DFT results

- wurtzite Al0.75Sc0.25N with Mg on 2.08% of the cation sites and Hf on 2.08% of the cation sites, stress-free, one quasi-random Al34Sc12HfMgN48 cell, uniform polarization reversal through the layered hexagonal structure: r²SCAN+rVV10 volume per cation site (at the transition state) 21.66 Å³, c/a ratio (at the transition state) 1.293, calculated band gap (at the transition state) 2.33 eV
- H-covered diamond(111), neutral N atom on C's site, 0.88 nm² cell: rev-vdW-DF2//r²SCAN+rVV10 (remark: r2SCAN+rVV10 missed its lab check; a carrier lies partly on the slab's underside; a state is metallic, and so sensitive to the k-mesh; includes a rearrangement of the surface; may include the trapping of the dopant's carrier) segregation energy from the eighth atomic layer to the second atomic layer (negative if favourable) -0.11 eV, segregation energy from the eighth atomic layer to the third atomic layer (negative if favourable) -0.42 eV
- amorphous InGaZnO4 with 6.9 OH groups/nm², C atom (in C7H12NOZr; bonded to H, 2 C and Zr; one of 5 alike) of the adsorbed product of the step O-Zr(C5H5)(NMe2)2* + H2O → O-Zr(C5H5)(NMe2)(OH)* + HNMe2 (earlier: ZrCp(NMe2)3 binds at O-H and loses NMe2 as HNMe2), coverage 0.86 per nm²: PBEsol ΔSCF on r²SCAN+rVV10 geometries (remark: its lab check passed, but had no case like this; one small patch, and a learned potential made the glass; the surface is metastable, as it has a lower form; the product may have lower forms) core-level C 1s binding energy (from the vacuum level of the adsorbate-free surface, calibrated to one measured line) 289.19 eV
- clean 2×1-reconstructed Si(001) surface, band of the wag of NH2 bonded to Ge (mixed with the Ge-N stretch of NH2 bonded to Ge; one mode per cell) at the reacting site after the step NH3(g) → NH2* + H* (at neighbouring atoms of two dimers in one row (bare Ge and bare Ge)), 2.4 nm² cell: r²SCAN+rVV10 (remark: the product may have lower forms) harmonic wavenumber 681 cm-1
- intermediate in the aqueous oxidation of the Si-Ge bond of Si(OH)2F-GeH3 (a cluster model of SiGe) by peracetic acid, 3 further explicit waters, etchant at 1 mol/L, multistep oxidation; at this point: adduct: ωB97M-V/SMD//B3LYP-D4 Si-Ge Wiberg bond order (bond to the leaving group) 0.82, intrinsic atomic orbital charge on the central Si 1.61 e, intrinsic atomic orbital charge on the leaving Ge 0.11 e
- inward migration of F at the NiSi2(111) surface with Si termination, the most weakly bound atom of an adsorbed layer of 9.8 F atoms/nm² (5 per cell), with the others left on the surface, from its most stable site up to 2.58 Å deep to that 2.58 to 5.16 Å deep: r²SCAN+rVV10 on rescaled rev-vdW-DF2 geometries (remark: not checked against measurements; a whole plane shifted sideways, so it may depend on the slab's size; not the effective barrier, as the route passes a lower minimum that would trap the atom) energy of the saddle point relative to the starting site (without zero-point energy) 1.97 eV
- non-crystalline As2Se3, one CO2 molecule: rev-vdW-DF2 on r²SCAN+rVV10 geometries (remark: not checked against measurements; a learned potential made the glass; in some cells a lower path may be missing, or the top is approximate, as no saddle converged) barrier to permeation (highest point of the easiest path through the glass, relative to the free gas, median over 5 cells) 0.78 eV, barrier to diffusion (highest point of the easiest path through the glass, relative to the lowest site, median over 5 cells) 0.95 eV
- AlN(10-10) passivated with one NH2 group on every outermost Al and one H atom on every outermost N, band of the N-H stretch of NH bonded to three Al (one mode per cell) at the reacting site after the step N-H* + N-Hf(NH2)3* → (N)2Hf(NH2)2* + NH3 (earlier: HfCl4 binds at N-H and loses Cl as HCl, then NH3 replaces the grafted group's Cl with NH2, releasing HCl (three times)), 0.9 nm² cell: r²SCAN+rVV10 (remark: not checked against measurements; the product may have lower forms) infrared intensity (per cell, field normal to the surface) 10 km/mol
- Mg at the Σ13 (31-40)[0001] symmetric tilt grain boundary in hcp Ru, one solute atom per 0.83 nm²: PBEsol (remark: only its sign in r2SCAN was checked against measurements) Rice-Wang change in the work of separation per solute atom (negative if embrittling) (solute left where the cleavage finds it) -0.89 eV
- rutile GeO2 (P42/mnm), interstitial Ag: r²SCAN with HSE06 band edges (remark: a further charge may be stable; a lower state may be missing) highest stable charge 3 e, lowest stable charge 0.00 e
- non-crystalline GeSe2, one Xe atom, at one cell's bottleneck, in a ring of 10 Ge and 10 Se atoms, centred 2.48 Å from the nearest atom of the undisturbed glass, closest contact Xe to Se 3.20 Å: transition-state theory on r²SCAN+rVV10 (remark: not checked against measurements; a learned potential made the glass; the top is approximate, as no saddle converged; uncertain by an order of magnitude or more; a real film may be far more permeable) log10 of the permeability in mol/(m s Pa) (that cell's, dilute gas, 25 °C) -29.7, log10 of the permeability in mol/(m s Pa) (that cell's, dilute gas, 200 °C) -24.0, log10 of the permeability in mol/(m s Pa) (that cell's, dilute gas, 400 °C) -21.1
- a shorted capacitor of tetragonal (P4mm) KNbO3 (001) between Rh(001) electrodes, 16 cation planes thick, ending in NbO2 below and KO above, fcc Rh strained to fit the film, abrupt single-domain model, polarized toward the top interface, planes counted from the interface that the polarization points away from: r²SCAN+rVV10 (remark: not checked against measurements) density of states at the Fermi level in cation plane 1 0.14 per eV per cation, density of states at the Fermi level in cation plane 2 0.0038 per eV per cation, density of states at the Fermi level in cation plane 3 0.0065 per eV per cation, density of states at the Fermi level in cation plane 4 0.00013 per eV per cation, density of states at the Fermi level in cation plane 5 0.00050 per eV per cation, density of states at the Fermi level in cation plane 6 6.5e-06 per eV per cation